First-principles data

ωB97M-V/SMD//B3LYP-D4 gives the first intermediate along the pathway for aqueous Ti–O cleavage by HF in TiO2 modeled as the TiF3-OTi(OH)3 cluster (3 further explicit waters, etchant at 1 mol/L, a path on which the metal first binds the new group; at this point: with the bond whole and a new group other than water on the metal) a WBI(Ti–O_leaving) of 1.03, an intrinsic atomic orbital partial charge on the central titanium atom of 1.59 e and an IAO charge on the leaving O of -0.68 e.
ωB97M-V/SMD//B3LYP-D4 predicts that the third intermediate in the aqueous cleavage of the Ti-O bond of TiF3-OSi(OH)3 (a cluster model of a silicate of Ti) by H2O2 (keeping its O-O bond) (3 further explicit waters, etchant at 1 mol/L, a path on which the metal first binds the new group; at this point: with the bond whole and a new group other than water on the metal) has a WBI(Ti–O_leaving) of 0.26, an intrinsic atomic orbital partial charge on the central titanium atom of 1.56 e and an IAO charge on the leaving O of -0.87 e.